{"compound": "Hf3Zr3GaSb2", "space_group": "P-62m", "method": "r²SCAN", "calculated band gap [eV]": 0.00}
{"compound": "ordered InSe0.5S0.5", "space_group": "P6_3mc", "method": "HISS", "mean electron effective mass [electron masses]": 0.16}
{"compound": "ZrMoN2", "space_group": "P31m", "system": "(10-10) surface plane, film 15.1 angstroms in thickness", "method": "SCAN+rVV10", "work function [eV]": 3.55}
{"compound": "BaMo6Te8", "space_group": "R-3", "system": "neutral carbon at an interstitial site (C_{i}), 30-atom host supercell", "method": "optB88-vdW", "remark": "doubtful: the average over energy may be far from the value at the Fermi level itself, and can even change the other way", "density of states within about 0.4 eV of the Fermi level [states/eV per atom]": 0.303}
{"compound": "ordered MoSe0.5Te1.5", "space_group": "P2/m", "system": "sheet, 1-layer-thick film", "method": "r²SCAN", "remark": "doubtful", "ionization potential [eV]": 4.97}
{"compound": "MnGe", "space_group": "P6/mmm", "system": "(10-11) surface, 10.8 Å film", "method": "GGA-PBEsol", "net magnetic moment [μB per atom]": 0.98}
{"compound": "BaSrGe3", "space_group": "Cmcm", "method": "SG4", "remark": "doubtful: it includes the strain energy of another functional's geometry", "formation energy [eV per atom]": -0.58}
{"compound": "CaCu4Si3", "space_group": "P4/mmm", "system": "neutral vacant silicon site (VSi) (5-fold site), 32-atom host supercell", "method": "GGA-PBEsol", "density of states within about 0.4 eV of the Fermi level [states/eV per atom]": 0.363}